Simulation summary

α-cristobalite SiO2(101) with a single-silanol surface concentration of 4.9 × 10¹⁴ cm⁻², reaction O-Zr(NEtMe)3* → O-ZrH(NEtMe)2* + MeN=CHMe (β-hydride elimination; following O-H* + Zr(NEtMe)4 → O-Zr(NEtMe)3* + HNEtMe; the grafted Zr is bonded to one O and one OH of the surface), simulation cell of area 1.63 nm²; transition-state theory on RPBE//r2SCAN+rVV10 (remark: not checked against measurements); barrier-crossing rate constant at 100 °C expressed as log10(k/s⁻¹): -5.7; barrier-crossing rate constant at 200 °C expressed as log10(k/s⁻¹): -1.9; barrier-crossing rate constant at 300 °C expressed as log10(k/s⁻¹): 0.7; barrier-crossing rate constant at 400 °C expressed as log10(k/s⁻¹): 2.5
the reaction Ru(C2H5)Cp(CO)2* → RuCp(CO)2* + C2H5* on Ru(10-15) precovered with 8.9 CO per nm², 1.69 nm² cell; harmonic transition-state theory on optB88-vdW//rev-vdW-DF2 (remark: the same calculation in rev-vdW-DF2 missed its lab check on clean surfaces' barriers; the barrier may be far too high, as the path may not begin at the reactant's lowest pose; may be too fast, as any rise to the separated fragments isn't counted); log10 kf(200 °C) in s⁻¹: 5.2; log10 kf(300 °C) in s⁻¹: 6.8; log10 kf(400 °C) in s⁻¹: 7.9
dissociation of adsorbed SiH2I2 into adsorbed SiHI2 and H on Mo/Si-terminated tetragonal MoSi2(110); harmonic transition-state theory on r2SCAN+rVV10//rev-vdW-DF2 (remark: the same calculation in rev-vdW-DF2 missed its lab check on barriers; it probably has a faster way to split); log10 kf(200 °C) in s⁻¹: 6.6; log10 kf(300 °C) in s⁻¹: 7.7; log10 kf(400 °C) in s⁻¹: 8.4; log10 kb (s⁻¹ per site, unit coverages) at 300 °C: 7.3; log10 of the reactive sticking coefficient at 300 °C: 0.0
4H-SiC (P63mc), Mg on Si's site next to a vacancy of Si, on the quasi-cubic site of Si and the quasi-cubic site of Si, net spin 1 μB at charge -1 and 2 μB at charge -2, in a metastable form at charge -2; DD-r2SCAN (remark: the same atoms are lower as another defect; may be a broken-symmetry spin state; the spin is unsure; the pair isn't bound at some charges); charge-state transition level (-1/-2) referenced to the VBM: 1.60 eV; charge-state transition level (-1/-2) under the CBM: 1.91 eV
CH3CH(CH3)OH* → CH3CH(CH2)OH* + H* over Mo(110) carrying 1.1 PhMe/nm², A = 1.75 nm²; rev-vdW-DF2; breaking C-H bond distance at the TS: 1.50 angstrom; abs(ν_imag) at the TS, rigid slab: 1070 cm-1; net adsorbate charge at the transition state from Bader analysis: -0.41 e; ΔE_ZPE‡ for the forward reaction: -0.16 eV
dangling bond on a Ga atom back-bonded to two As and one O, near the interface between Al2O3 and In0.5Ga0.5As(001) terminated by cations, 0.5 Å into the In0.5Ga0.5As from interface 2, the lower cation-terminated (001) face of In0.5Ga0.5As against Al2O3, total charge 0, reaction: Ga-F + H2O → Ga-OH + HF; hybrid DFT (HSE06) (remark: one path at one site in one model; an end point may not be fully relaxed; the path dips below its start; the path dips below its end; not checked against measurements); ΔE = E_final − E_initial: -0.17 eV
interstitial oxygen near the interface between amorphous SiO2 and monolayer MoS2, 0.1 Å into the monolayer MoS2 from interface 1, bonded to 1 S at charge 0, bonded to 1 S at charge -2; HSE06+D3(BJ) (remark: one site in one model; a charge may be bound only by the small cell); spin-only total magnetic moment of the supercell, charge state -1: 1 μ_B; shortest bond length of the O atom, to S, charge state -1: 1.484 angstrom; IAO charge of the O atom, charge state -1: -0.87 e; maximum Hirshfeld spin moment on a single atom (Mo), charge state -1: 0.41 μ_B
Ir(MeCp) adsorbed on Ir(111) precovered with 3.7 N per nm², A = 1.61 nm²; RPBE//rev-vdW-DF2 (remark: the same calculation in rev-vdW-DF2 missed its lab check on clean surfaces; the clean surface's cell may differ in width); coverage-induced change in adsorption energy from the clean surface (positive if weaker): 0.10 eV
bare (100)-oriented copper surface, ordered monolayer of the sulfonic acid C10H5F17O3S (R-SO3H → RSO3* + ½ H2, R = 1H,1H,2H,2H-perfluorodecyl), 2.63 × 10¹⁴ molecules/cm², 1 per cell; rev-vdW-DF2 (remark: this kind of calculation missed its lab check; such tilts were far too large); chain tilt angle from the surface normal: 52 degrees
CoAl (Pm-3m), free-standing 2.11 nm diameter [100] nanowire, 88 atoms per repeat, as Al44Co44; RPBE on rescaled PBEsol geometries; DOS at EF: 0.504 states/(eV atom)
amorphous InGaZnO4 with 6.9 OH per nm², band of the bend of OH bonded to Al and Zn (mixed with the bend of OH bonded to two Zn; the higher in wavenumber of 2 such; one mode per cell) at the reacting site after the step O-AlCl2* + H2O → O-AlCl(OH)* + HCl (earlier: AlCl3 monomer binds at O-H and loses Cl as HCl), 1.2 nm² cell; r2SCAN+rVV10 (remark: not checked against measurements; one small patch, and a learned potential made the glass; noisy force constants; the product may have lower forms); absolute IR intensity A per cell (E-field perpendicular to the surface): 20 km/mol
H-terminated Si(110) (apart from the reaction site), band of the bend of SiH bonded to Ge and two Si (2 modes per cell) beside the reacting site before the step BH3(g) → BH2* + H* (at two bonded surface atoms (bare Ge and bare Ge)), simulation cell of 1.3 nm²; rev-vdW-DF2 (remark: not checked against measurements); absolute IR intensity A per cell (E-field perpendicular to the surface): 1.3 km/mol
gaseous Mo(C2Me2)(CO)5, name: (2-butyne)pentacarbonylmolybdenum; ωB97X-D3(BJ); distance from the Mo centre to the nearest ligand C atom: 1.989 angstrom; longest Mo–C distance from the central atom to a ligand: 2.459 angstrom; smallest angle between two Mo–C bonds at the same Mo atom: 88 degrees; θ_max(C–Mo–C): 178 degrees; smallest C-Mo-C2Me2 angle: 91 degrees; largest C-Mo-C2Me2 angle: 180 degrees
SiHCl3 on Ni/Si-terminated NiSi(111) with preadsorbed acac (1.9 nm⁻²), 1.54 nm² cell, acac: acetylacetonate; rev-vdW-DF2 (remark: this method missed its lab check on clean surfaces; the clean surface's cell may differ in width); coverage-induced change in adsorption energy from the clean surface (positive if weaker): -0.08 eV
gaseous SiF3(NHMe), name: trifluoro(methylamino)silane; G0W0@ωB97X-D3(BJ)//ωB97X-D3(BJ); ionisation energy of occupied level 7, counted from the highest, degenerate levels grouped: 16.9 eV; ionisation energy of occupied level 8, counted from the highest, degenerate levels grouped: 18.1 eV; ionisation energy of occupied level 9, counted from the highest, degenerate levels grouped: 18.3 eV
gas-phase reaction Cu(Me-amd) + OH → Cu(CH3NC(CH3)NCH2) + H2O, Me-amd: N,N'-dimethylacetamidinate; ωB97X-D3(BJ); entropy of reaction at 298 K and 1 bar: -4.6 J/(mol K); ΔZPVE from reactants to products: 1.9 kJ mol⁻¹
short-circuited Ag(111)/wurtzite ZnO(0001)/Ag(111) capacitor, 8-cation-plane slab, fcc Ag epitaxially strained to the slab, atomically abrupt contacts, no domain walls; LDA on r2SCAN+rVV10 geometries (remark: not checked against measurements; sensitive to the k-mesh; a band edge is near the Fermi level in r2SCAN+rVV10, so carriers may spill into the film); out-of-plane electric field Ez inside the film (negative if antiparallel to P): -1.6 MV/cm
Dy2O3 (Ia-3, no. 206), C substituting for O (C_O); DD-RSH-CAM; minimum C–O interatomic distance in charge state +6: 1.37 angstrom; magnitude of the C displacement from its lattice site for defect charge +6: 2.65 angstrom
W(110) with no preadsorbed species, band of the C-C stretch of CH bonded to two C and Ru (the lower in wavenumber of 2 such; one mode per cell) at the reacting site after the step RuCp2 → Ru(C5H5)* + C5H5*, simulation cell of 1.1 nm²; DFT (PBEsol) (remark: the product may have lower forms); mean bond length ⟨r⟩ of the stretching bonds: 1.427 angstrom
gaseous SnH2(C2H4), name: (ethylene)dihydridotin; binary-encounter-Bethe (BEB) theory on G0W0 levels//ωB97X-D3(BJ) (remark: not checked against measurements); electron energy E_max at peak ionization cross section: 57 eV
inward transport of atomic nitrogen at the NiAl (100) facet terminated by aluminum, N coverage 1.5 atoms/nm², from the most stable surface site to the most stable subsurface site up to 2.15 Å deep; r2SCAN+rVV10 + harmonic transition-state theory on rescaled rev-vdW-DF2 geometries and vibrations (remark: not checked against measurements); rate constant at 200 °C expressed as log₁₀(k/s⁻¹): -15.2; rate constant at 300 °C expressed as log₁₀(k/s⁻¹): -10.3; rate constant at 400 °C expressed as log₁₀(k/s⁻¹): -6.9
Zr segregated to the coincidence interface between Cu(111) and Al-terminated wurtzite AlN(0001), areal solute density 1/0.72 nm⁻², commensurate 13:9 surface cells, θ = 13.9°, ε(AlN) = -2.2%, -2.2%; DFT (PBEsol) (remark: the same calculation in r2SCAN missed its lab check; an idealized interface, with no sites tried inside the AlN; the conductor would break within itself first; includes a transfer of charge that parted faces wouldn't have); free-surface minus interface segregation energy per solute atom (Rice-Wang, negative = embrittling), with the solute on the AlN fracture surface: 1.69 eV
3.0×10²¹ cm⁻³ Mn-doped SiC (polytype 4H, P63mc, C-site dopant fraction 6.25%), neutral charge state, periodic dopant images, hexagonal site coordinated by 4 Si, cell held at the pristine r2SCAN lattice, point symmetry m (Cs), SOC neglected; DFT (r2SCAN) (remark: not checked against measurements; another form is close in energy, and other methods may prefer it); average energy of the spin-minority Mn d-derived level within the conduction band, referenced to the valence-band maximum: 3.89 eV; minority-spin Mn d resonant band minimum in the conduction band relative to the VBM: 2.31 eV; maximum energy of the minority-spin Mn d level within the conduction band above the VBM: 5.84 eV; minority-spin Mn d-level occupancy in the CB: 0.0 %; share on Mn of the minority-spin Mn d level in the conduction band: 49 %
baddeleyite-type HfO2, O vacancy neighboring an O vacancy (V_O–V_O), at O sites with 4 Hf neighbors (average 2.20 Å) and 4 Hf neighbors (average 2.20 Å), spin moment 0 μB in the -2 charge state and 1 μB in the -3 charge state; hybrid DFT (HSE06) (remark: the spin is unsure); mass-weighted atomic displacement between the relaxed -2 and -3 charge states: 1.61 amu^½ Å; maximum atomic displacement between charge states -2 and -3: 0.05 angstrom
wurtzite ZnO, C substituting for O (C_O), M_tot = 0 μ_B at q = +6, M_tot = 1 μ_B at q = +5, metastable state at q = +6; HISS (remark: one charge is never the lowest (negative U); an unsure charge correction; one vibration describes it poorly; such values missed their lab check); mean number of phonons emitted (Huang–Rhys factor) on relaxing in charge state +6 from the charge +5 geometry: 86; energy of the effective phonon mode at charge +6, 1D configuration coordinate for the +6/+5 transition: 18 meV; energy of the effective phonon mode at charge +5, 1D configuration coordinate for the +6/+5 transition: 17 meV
alpha-Al2O3 (R-3c, no. 167), Os substituting for Al (Os_Al), charge -2, spin 1/2, about C1 symmetry, nucleus: Al with 6 O at 1.74 to 2.05 Å, 3.53 Å from the atom with the most spin; PBEsol on HSE06 geometries (remark: this charge is never the stable one); ²⁷Al CQ: -9.88 MHz; spin density integrated over the atom's Voronoi cell: 0.004 electrons
bond scission in SiBrCl3* yielding SiBrCl2* + Cl* on Si-terminated HfSi(210) (axes chosen so that b < c < a); harmonic transition-state theory on r2SCAN+rVV10//rev-vdW-DF2 (remark: the same calculation in rev-vdW-DF2 missed its lab check on barriers); log10 kf(200 °C) in s⁻¹: 7.8; log10 kf(300 °C) in s⁻¹: 8.6; log10 kf(400 °C) in s⁻¹: 9.1; log10 kb (s⁻¹ per site, unit coverages) at 300 °C: -11.1; log10 of the reactive sticking coefficient at 300 °C: -1.6
TiN(153) slab (Fm-3m, no. 225), stepped surface vicinal to Ti-ended (111), unreconstructed, first excited edge termination in PBEsol at mid-range μ, 2-fold coordinated Ti as least-coordinated atom, stoichiometric edge; DFT (PBEsol) (remark: not checked against measurements); vacuum work function: 3.36 eV [observed: TiN (Fm-3m): work function = 4.7 eV]
NbP (I41md), free-standing 1.09 nm thick (112) film, 10 atomic layers, unlike faces with the top one Nb-terminated, with 3.4 F atoms/nm² adsorbed in an ordered layer on the top face; DFT (r2SCAN) (remark: not checked against measurements; magnetic here, unlike the bulk, perhaps spuriously); energy of adsorption per fluorine atom from 1/2 F2, negative when bound, neglecting zero-point vibrations: -4.92 eV
1L WS2 covered by amorphous HfO2, W atom (bonded to 5 S at 2.37 to 2.40 Å; 2.3 Å from the defect's centre; 3.0 Å into the monolayer WS2 from the other interface) at an S vacancy (charge 0; 1.5 Å into the monolayer WS2 from the interface) in a stack; r2SCAN ΔSCF on HSE06+D3(BJ) geometries (remark: atoms' shifts narrowly missed their lab check; one small model of the interface); EB(W 4f, with defect) − EB(W 4f, same atom without defect): -0.08 eV
Al(CH3)3 adsorbed on Al-terminated RuAl(100) precovered with 3.1 (Cp) per nm², A = 1.61 nm²; rev-vdW-DF2 (remark: this method missed its lab check on clean surfaces); Ead (negative = bound): -0.66 eV
cubic BAs (F-43m), interstitial Br, in the lowest form on its migration path; DFT (PBEsol) (remark: not checked against measurements); algebraically smallest eigenvalue of Pij, the elastic dipole tensor, in the +1 charge state with EF at the valence-band edge (positive if the crystal expands): 10.5 eV; intermediate principal value of the force dipole tensor (elastic dipole, positive for dilation of the crystal) in the +1 charge state, EF at the valence band top: 15.2 eV; maximum eigenvalue of the elastic dipole tensor Pij for q = +1 and EF = E_VBM (positive = expansive): 48.0 eV